First-principles data

Formula & System & Functional & Result \\
\hline
first intermediate (IM1) of the aqueous Ti(OH)$_3$-OTi(OH)$_3$ + H$_3$PO$_4$ reaction (Ti–O cleavage, TiO$_2$ cluster model) & 3 further explicit waters, etchant at 1 mol/L, a path on which the metal first binds the new group; at this point: with the bond whole and a new group other than water on the metal & ωB97M-V/SMD//B3LYP-D4 & Ti-O Wiberg bond order (bond to the leaving group) 0.70; intrinsic atomic orbital charge on the central Ti 1.44 e; intrinsic atomic orbital charge on the leaving O -0.76 e \\
fourth transition state in the aqueous cleavage of the Ti-O bond of Ti(OH)3-OTi(OH)3 (a cluster model of TiO2) by HO2⁻ (keeping its O-O bond) & 3 further explicit waters, etchant at 1 mol/L, a path on which the metal first binds the new group; at this point: H transfer & ωB97M-V/SMD//B3LYP-D4 & Ti-O Wiberg bond order (bond to the leaving group) 0.62; intrinsic atomic orbital charge on the central Ti 1.44 e; intrinsic atomic orbital charge on the leaving O -0.84 e \\
second transition state in the aqueous cleavage of the Ti-O bond of Ti(OH)3-OSi(OH)3 (a cluster model of a silicate of Ti) by HF with H3O⁺ & 3 further explicit waters, etchant at 1 mol/L, its parts already together, a path on which the metal first binds the new group; at this point: H transfer & ωB97M-V/SMD//B3LYP-D4 & Ti-O Wiberg bond order (bond to the leaving group) 0.45; intrinsic atomic orbital charge on the central Ti 1.49 e; intrinsic atomic orbital charge on the leaving O -0.92 e \\
the first transition state in the aqueous cleavage of the Ti-O bond of Ti(OH)3-OSi(OH)3 (a cluster model of a silicate of Ti) by HF2⁻ & 3 further explicit waters, etchant at 1 mol/L, a path on which the metal first binds the new group; at this point: Ti-F forms & ωB97M-V/SMD//B3LYP-D4 & Ti-O Wiberg bond order (bond to the leaving group) 0.86; intrinsic atomic orbital charge on the central Ti 1.51 e; intrinsic atomic orbital charge on the leaving O -0.92 e; Ti-F Wiberg bond order (forming bond) 0.07 \\